DFT results

Calculations on substitutional scandium in Ta (tantalum) (space group Im-3m, cubic) (site fraction 1/32) with PET-OMAD-S (machine-learned potential) yield a substitution energy E_sub of 0.7 eV.

With PBEsol, we obtain for the (100) surface of MgAg3 (space group I4/mmm) (4.1 Å film) a workfunction of 4.2 eV.

Calculations on a (100)-oriented CuCo surface (space group C2/m, monoclinic) (4.0 Å slab) with PBEsol yield an electronic density of states near the Fermi level (within about 0.2 eV) of 0.929 states/eV per atom, a spin polarisation near the Fermi level of -63.66 % and a maximum atom-resolved spin moment of 1.654 μB.

With MACE-MPA-0+D3(BJ) (machine-learned potential), we obtain for a (11-20)-oriented AlGaInAs3 surface (space group P3m1, trigonal) (8.3 Å slab) a surface energy σ of 0.7 J m-2.

Calculations on Sn2ZrHfS8 (space group Pm, monoclinic) with HSE06@PBE yield a calculated electronic band gap of 1.9 eV.

Calculations on a slab cut parallel to the (10-10) plane of ZrN (zirconium nitride) (around 11 angstroms thick, outermost nitrogen swapped out for phosphorus) with PBEsol yield a workfunction of 4.9 eV.

With PBE, we obtain for a neutral C vacancy (4-fold site) in Si3CGe2 (space group P3m1) (36-atom cell) a mean outward relaxation of the nearest neighbours around the defect of -0.202 Å and a largest host-atom relaxation distance of 1.655 Å.

Calculations on a (100)-oriented tetragonal tin monophosphide surface (11.5 Å slab) with PW91 (remark: doubtful: it includes the strain energy of another functional's geometry) yield a surface energy σ of 0.5 J m-2.

Calculations on CdIn2O4 (cadmium indate) (space group I4_1/amd, tetragonal) with PBE yield a calculated largest spacing between adjacent energy levels near the Fermi level of 0.889 eV and a calculated E_LUMO − E_HOMO of 0.889 eV.

Calculations on the (11-20) surface of wurtzite GaAs (space group P63mc) (4.1 Å film) with RPBE yield a valence band maximum below the vacuum level of 5.3 eV. As measured, GaAs (F-43m) has an ionisation energy of 5.5 eV (sum of gap and electron affinity).

With PBE, we obtain for a (10-10)-oriented NiAs-type NiBi surface (space group P6_3/mmc, hexagonal) (14.2 Å slab) an electronic density of states near the Fermi level (within about 0.2 eV) of 0.706 states/eV per atom.

Calculations on the (11-20) face of CsSbF6 (cesium hexafluoroantimonate) (space group R-3, rhombohedral) (12.2 Å slab) with HSE06@PBE yield an electron affinity (EA) of 3.9 eV.

Calculations on a (11-20)-oriented AlBN2 surface (space group R3m, rhombohedral) (5.7 Å slab) with HSE06@PBE yield a calculated electronic band gap of 3.9 eV.

With PBEsol, we obtain for a (110)-oriented CdMgSe2 surface (space group I-42d, tetragonal) (6.4 Å slab) a calculated electronic band gap of 2.1 eV.

Calculations on MoW3S4Te2Se2 (space group Pm, monoclinic) with HSE06@PBE yield a calculated electronic band gap of 1.1 eV.

With PBEsol, we obtain for a (010)-oriented Ni2Pd surface (space group Immm, orthorhombic) (5.3 Å slab) an average nearest-neighbor distance ⟨d_NN⟩ of 2.472 Å, a geometric slab thickness excluding atomic radii of 3.598 Å and a minimum interatomic distance of 2.446 Å.